Simulation summary

Indium substituting for zinc (site 6 of 6) in S2SeZn3 (P3m1) (1/18 substitution) was studied in DFT (LDA) (remark: doubtful: it includes the strain energy of another functional's geometry), where its substitution energy equals 1.91 eV. Within DFT-PBE, InN4Sc2Y (Pmm2) is found to have a lattice parameter along the a axis of 3.819 Å, a lattice constant b of 4.694 Å and a c-axis length of 6.644 Å.